## gallium-doped tetragonal Hf0.5Zr0.5O2 (space group P42/nmc) with Ga on 6.25% of its cation sites and compensating vacancies on 1.56% of its O sites, Hf15Zr15Ga2O63 SQS supercell, one configuration, matched to the polar phase's (001) plane at +1% biaxial strain, own lowest-energy orientation
r²SCAN+rVV10 results
remark: the tetragonal cell is distorted, and is tetragonal only on average; the atoms moved further after the cell was relaxed, which leaves some stress
mean Bader charge of Ga: 2.00 e
mean Bader charge of Hf: 2.72 e
mean Bader charge of Zr: 2.69 e
mean Bader charge of O: -1.35 e